Calculations on gaseous SnI2⁻ (doublet, anion of: tin diiodide) with ωB97X-D3(BJ) yield a center-to-ligand Sn-I separation of 2.799 angstrom and an I-Sn-I bond angle of 98 deg.